DFT results

- AgBiNF (#156): PBE+D3(BJ) D(E) averaged from about 0.2 eV below to about 0.2 eV above EF 0.507 states/eV per atom, average electron speed at the Fermi level 4.860 10⁵ m/s
- Sr2FeNbO6 (P4/mmm), +4.5% biaxial strain in the (110) plane, other dimensions held: DFT-PBEsol D(E) averaged from about 0.2 eV below to about 0.2 eV above EF 0.238 states/eV per atom, DOS spin polarization near EF -47.89 %, largest local magnetic moment (spin contribution) 3.402 μ_B, total energy per atom referenced to zero strain 43.98 meV per atom, mean in-plane stress (negative in compression) 11.84 GPa
- Al4Sb3N (#215), at the lattice parameters of Ga4Sb3N: DFT-r2SCAN D(E) averaged from about 0.2 eV below to about 0.2 eV above EF 0.282 states/eV per atom
- FeCoB2 (Amm2), +4.5% shear strain between [001] and [100]: DFT-PBE D(E) averaged from about 0.2 eV below to about 0.2 eV above EF 0.618 states/eV per atom, average electron speed at the Fermi level 2.115 10⁵ m/s, DOS spin polarization near EF -31.89 %, largest local magnetic moment (spin contribution) 1.006 μ_B, total energy per atom referenced to zero strain 9.281 meV per atom, shearing stress 8.441 GPa
- TiMoTe4 (#187), (0001)-plane biaxial strain: -1.2%: DFT (LDA) D(E) averaged from about 0.2 eV below to about 0.2 eV above EF 0.398 states/eV per atom, total energy per atom referenced to zero strain 2.245 meV per atom, mean in-plane stress (negative in compression) -1.244 GPa
- strontium molybdate(IV) (#221), P = 20 GPa: WC D(E) averaged from about 0.2 eV below to about 0.2 eV above EF 0.315 states/eV per atom
- MoSiC2 (P3m1), at 8 GPa: DFT-PBE D(E) averaged from about 0.2 eV below to about 0.2 eV above EF 0.419 states/eV per atom
- B4N2AsP (#1), uniaxial strain ε = +1% along [001]: DFT-PBE D(E) averaged from about 0.2 eV below to about 0.2 eV above EF 0.132 states/eV per atom, total energy per atom referenced to zero strain 0.724 meV per atom, longitudinal stress in uniaxial tension (+) or compression (−) 2.087 GPa
- PtPdSi2 (#31): DFT-r2SCAN D(E) averaged from about 0.2 eV below to about 0.2 eV above EF 0.237 states/eV per atom
- Heusler LuCu2In (Fm-3m): DFT-PBEsol D(E) averaged from about 0.2 eV below to about 0.2 eV above EF 0.329 states/eV per atom, average electron speed at the Fermi level 7.257 10⁵ m/s
- Ni4SiGe3 (Pm), -1% uniaxial strain along [010]: DFT-PBEsol D(E) averaged from about 0.2 eV below to about 0.2 eV above EF 0.271 states/eV per atom, total energy per atom referenced to zero strain 0.504 meV per atom, longitudinal stress in uniaxial tension (+) or compression (−) -1.234 GPa
- NiFe (#12), (100)-plane biaxial strain: -0.75%: DFT-PBE D(E) averaged from about 0.2 eV below to about 0.2 eV above EF 0.864 states/eV per atom, average electron speed at the Fermi level 3.036 10⁵ m/s, DOS spin polarization near EF -63.17 %, largest local magnetic moment (spin contribution) 2.629 μ_B, total energy per atom referenced to zero strain 1.725 meV per atom, mean in-plane stress (negative in compression) -3.011 GPa [experimental value: unstrained Fe0.5Ni0.5 (alloy, Fm-3m): ordered moment = 2.54 μB (single crystal, for Fe, 300 K, disordered, neutron scattering)]
- Ta6CN2 (#149), (10-10) in-plane biaxial strain of +1.6%, no out-of-plane cell relaxation: BLYP D(E) averaged from about 0.2 eV below to about 0.2 eV above EF 0.331 states/eV per atom, total energy per atom referenced to zero strain 13.32 meV per atom, mean in-plane stress (negative in compression) 8.942 GPa
- ordered Sn0.25Ge0.75 (#160), uniaxial strain ε = +2% along [0001]: DFT-PBEsol D(E) averaged from about 0.2 eV below to about 0.2 eV above EF 0.075 states/eV per atom, total energy per atom referenced to zero strain 3.353 meV per atom, longitudinal stress in uniaxial tension (+) or compression (−) 2.142 GPa
- ZrSi4C3Ge2 (#160), P = 6 GPa: DFT-PBEsol (remark: doubtful: the cells may differ in a second way, such as a distortion that only some of them made, so their differences needn't come from the stated change) D(E) averaged from about 0.2 eV below to about 0.2 eV above EF 0.388 states/eV per atom
- SrNb2C2 (#10), (001)-plane biaxial strain: -3%: DFT-r2SCAN D(E) averaged from about 0.2 eV below to about 0.2 eV above EF 0.585 states/eV per atom, total energy per atom referenced to zero strain 20.20 meV per atom, mean in-plane stress (negative in compression) -5.872 GPa